Task: estimate the PBEsol+DMFT result for TiNiP (titanium nickel phosphide) in Pnma.
Answer: maximum dynamically screened moment of a d shell in the paramagnetic state 0.140 Bohr magnetons, largest equal-time local magnetic moment of any d shell 1.626 Bohr magnetons and quasi-particle mass in units of the bare band mass 1.209

Task: estimate the CAM-B3LYP result for the point defect Cd_Al in AlTiNbO₆ (aluminum titanium niobium oxide) in Cc (1-in-4 replacement).
Answer: theoretical largest energy gap near the Fermi level 5.957 eV, theoretical E_LUMO − E_HOMO 5.957 eV, total spin magnetic moment of the cell 1 Bohr magnetons and largest local magnetic moment (spin contribution) 0.723 Bohr magnetons